formula; symmetry; theory; calculated maximum bandgap in the neighbourhood of the Fermi energy [eV]; calculated energy separation between the highest filled and lowest empty states [eV]; observed
CdP2; Pna2_1; HISS; 2.458; 2.458; CdP2 (phase not stated): band gap = 2.02 eV